the dissociation step [Au(C₂H₉N₂)(OH)]⁺ = [Au(C₂H₈N₂)(OH)] + H⁺ (aqueous) (ligand, in any protonation state: ethylenediamine) was studied in ωB97M-V/SMD//B3LYP-D4 with 12 explicit outer waters (remark: this method missed its lab check; the method's mean absolute error on like measurements is 1.6 log units), where its pKa value at 25 °C equals 9.7 and its ΔrG⦵(25 °C) equals 55.5 kJ/mol.

Within PBE0-D3(BJ)/SMD//B3LYP-D4 with no outer waters and a literature proton hydration energy, the dissociation step [Pt(HSO₄)(H₂O)₃]⁺ = [Pt(SO₄)(H₂O)₃] + H⁺ (aqueous) (ligand, in any protonation state: sulfate) (remark: the same calculation in ωB97M-V/SMD missed its lab check; the method's mean absolute error on like measurements is 4.1 log units) is found to have a pKa value at 25 °C of -6.1.